When the aqueous complexation reaction [Zn(H₂O)₆]2+ + C₂H₃N₃ = [Zn(C₂H₃N₃)(H₂O)₅]2+ + H₂O (ligand, in any protonation state: 1,2,3-triazole) is calculated with ωB97M-V/C-PCM//B3LYP-D4 with no outer waters (remark: the same calculation in ωB97M-V/SMD missed its lab check), the log10 of the association constant at 25 °C is 0.6. We ran PBE0-D3(BJ)/SMD//B3LYP-D4 with 12 explicit outer waters on the reaction [Cu(C₂H₃O₂)(H₂O)₅]⁺ + C₂H₃O₂⁻ ⇌ [Cu(C₂H₃O₂)₂(H₂O)₃] + 2 H₂O in aqueous solution (ligand, in any protonation state: acetate) (remark: the same calculation in ωB97M-V/SMD missed its lab check; the method's mean absolute error on like measurements is 2.2 log units) and found that its log10 of the association constant at 25 °C is 2.9. When [Au(H₂O)₄]³⁺ + C₂H₃O₂⁻ ⇌ [Au(C₂H₃O₂)(H₂O)₃]²⁺ + H₂O in water (ligand, in any protonation state: acetate) is calculated with ωB97M-V/SMD//B3LYP-D4 with 12 explicit outer waters (remark: this method missed its lab check; the method's mean absolute error on like measurements is 1.8 log units), the log10 of the association constant at 25 °C is 4.8 and the Δ_rG° at 25 °C is -27.4 kJ mol⁻¹. We ran ωB97M-V/SMD//B3LYP-D4 with 12 explicit outer waters on the aqueous equilibrium [Ru(H2O)6]³⁺ + C4H4O4²⁻ ⇌ [Ru(C4H5O4)(OH)(H2O)4]⁺ + H2O (ligand, in any protonation state: succinate) (remark: this method missed its lab check; the method's mean absolute error on like measurements is 1.8 log units) and found that its log10 of the association constant at 25 °C is 6.5 and its Δ_rG° at 25 °C is -37.3 kJ mol⁻¹. When the substitution equilibrium [Ru(H₂O)₆]³⁺ + F⁻ ⇄ [RuF(H₂O)₅]²⁺ + H₂O in aqueous medium is calculated with ωB97M-V/C-PCM//B3LYP-D4 with no outer waters (remark: the same calculation in ωB97M-V/SMD missed its lab check), the log10 of the association constant at 25 °C is 28.1. We ran LC-ωPBE-D3(BJ)/SMD//B3LYP-D4 with no outer waters on the aqueous complexation reaction [Ru(NH₃)₄(H₂O)₂]2+ + NH₃ = [Ru(NH₃)₅(H₂O)]2+ + H₂O (remark: the same calculation in ωB97M-V/SMD missed its lab check; the method's mean absolute error on like measurements is 8.8 log units) and found that its log10 of the association constant at 25 °C is 6.5. We ran ωB97M-V/SMD//B3LYP-D4 with no outer waters on the aqueous equilibrium [Co(H2O)6]²⁺ + C6H5N3 ⇌ [Co(C6H5N3)(H2O)5]²⁺ + H2O (ligand, in any protonation state: benzotriazole) (remark: this method missed its lab check; the method's mean absolute error on like measurements is 8.1 log units) and found that its log10 of the association constant at 25 °C is 0.5 and its Δ_rG° at 25 °C is -2.9 kJ mol⁻¹. When the aqueous complexation of [Cu(H₂O)₄]⁺ by SO₃²⁻ yielding [Cu(SO₃)(H₂O)]⁻ + 3 H₂O (ligand, in any protonation state: sulfite) is calculated with r²SCAN-D4/SMD//B3LYP-D4 with no outer waters (remark: the same calculation in ωB97M-V/SMD missed its lab check; the method's mean absolute error on like measurements is 8.8 log units), the log10 of the association constant at 25 °C is 17.9. We ran PBE0-D3(BJ)/SMD//B3LYP-D4 with 12 explicit outer waters on the aqueous equilibrium [Pb(H2O)6]²⁺ + C2H4O7P2⁴⁻ ⇌ [Pb(C2H4O7P2)(H2O)]²⁻ + 5 H2O (ligand, in any protonation state: 1-hydroxyethane-1,1-diphosphonate) (remark: the same calculation in ωB97M-V/SMD missed its lab check; the method's mean absolute error on like measurements is 2.2 log units) and found that its log10 of the association constant at 25 °C is 18.7. When the aqueous equilibrium [Al(H2O)6]³⁺ + C2O4²⁻ ⇌ [Al(C2O4)(H2O)4]⁺ + 2 H2O (ligand, in any protonation state: oxalate) is calculated with ωB97M-V/SMD//B3LYP-D4 with no outer waters (remark: this method missed its lab check; the method's mean absolute error on like measurements is 8.1 log units), the log10 of the association constant at 25 °C is 23.8 and the Δ_rG° at 25 °C is -135.8 kJ mol⁻¹. When the aqueous ligand exchange [Cr(H₂O)₆]³⁺ + C₂O₄²⁻ → [Cr(C₂O₄)(H₂O)₄]⁺ + 2 H₂O (ligand, in any protonation state: oxalate) is calculated with PBE0-D3(BJ)/SMD//B3LYP-D4 with no outer waters (remark: the same calculation in ωB97M-V/SMD missed its lab check; the method's mean absolute error on like measurements is 8.8 log units), the log10 of the association constant at 25 °C is 26.5. We ran r²SCAN-D4/SMD//B3LYP-D4 with no outer waters on the binding of F⁻ to [Cd(H₂O)₇]²⁺ in water to give [CdF(H₂O)₅]⁺ and 2 H₂O (remark: the same calculation in ωB97M-V/SMD missed its lab check; the method's mean absolute error on like measurements is 8.8 log units) and found that its log10 of the association constant at 25 °C is 13.5.